| Crystal | Symmetry | System | Theory | Result |
|---|---|---|---|---|
| LaLiCdAs2 | P3m1 | (0001)-plane biaxial strain: +0.75% | mTASK | reciprocal of the direction-averaged inverse hole effective mass 0.297 m0 |
| Pb4Zr3TiO12 | P4/mmm | at a pressure of 2 GPa | AM05 | calculated energy band gap 1.73 eV |
| C18H12N6NiS4 | P-1 | at a pressure of 1 GPa | DFT-LDA | calculated energy band gap 0.98 eV |
| Ti2MnFe | P4/mmm | P4/mmm ordering, 67% unlike pairs | DFT (PBEsol) | average volume per atom 12.5 Å3/atom |
| Ti3NbC2N2 | R3m | - | HSE06 hybrid DFT | average volume per atom 9.9 Å3/atom |
| In4GaB2Sb7 | Imm2 | - | MACE-MPA-0 (machine-learned potential) | lowest Γ-point phonon frequency excluding acoustic modes (imaginary reported as negative) 27.16 cm⁻¹ |
| Ta2FeCu | P4/mmm | - | r2SCAN-L | average volume per atom 14.8 Å3/atom |
| AlB2-type YSi2 | - | - | DFT (PBEsol) | electronic DOS in a window of about ±0.2 eV centered on the Fermi energy 0.578 states/eV per atom; average v_F 6.973 10⁵ m/s |